{"compound": "orthorhombic ordered Sc0.75Ga0.25N", "space_group": "Cmmm, No. 65", "system": "(010)-plane biaxial strain: -1.5%, cell clamped out of plane", "method": "SOGGA", "total energy per atom referenced to zero strain [meV/atom]": 8.758, "average in-plane stress (tensile positive) [GPa]": -8.766}
{"compound": "orthorhombic barium zinc oxide (BaZnO2)", "space_group": "Cmcm, No. 63", "system": "-1% isotropic strain within the (001) plane", "method": "PET-OMAD-S (machine-learned potential)", "total energy per atom referenced to zero strain [meV/atom]": 2.182, "average in-plane stress (tensile positive) [GPa]": -2.322}
{"compound": "tetragonal B2NP", "space_group": "P-4m2, No. 115", "system": "+1% [001] uniaxial strain", "method": "PBEsol", "total energy per atom referenced to zero strain [meV/atom]": 1.194, "uniaxial stress (tension positive) [GPa]": 4.553}
{"compound": "rhombohedral ordered Mg0.4Cd0.6S0.8Se0.2", "space_group": "R3m, No. 160", "system": "(10-10)-plane biaxial strain: +1.5%, cell clamped out of plane", "method": "MACE-MPA-0 (machine-learned potential)", "total energy per atom referenced to zero strain [meV/atom]": 3.986, "average in-plane stress (tensile positive) [GPa]": 1.602}
{"compound": "PtS", "space_group": "P42/m", "system": "+1.5% biaxial strain in the (001) plane", "method": "PBEsol", "total energy per atom referenced to zero strain [meV/atom]": 5.726, "average in-plane stress (tensile positive) [GPa]": 3.582}
{"compound": "cubic ordered RbMg0.5Cd0.5F3", "space_group": "Fm-3m, No. 225", "system": "(001)-plane biaxial strain: +2.25%, cell clamped out of plane", "method": "r2SCAN+SOC", "total energy per atom referenced to zero strain [meV/atom]": 7.537, "average in-plane stress (tensile positive) [GPa]": 3.345}
{"compound": "KTaO3", "space_group": "Pm-3m", "system": "+2.4% shear strain between [001] and [110]", "method": "PET-OMat-S (machine-learned potential)", "total energy per atom referenced to zero strain [meV/atom]": 2.320, "shearing stress [GPa]": 2.352}
{"compound": "rhombohedral AuSiAs", "space_group": "R3m, No. 160", "system": "+3% [11-20] uniaxial strain", "method": "PBEsol", "total energy per atom referenced to zero strain [meV/atom]": 5.464, "uniaxial stress (tension positive) [GPa]": 2.565}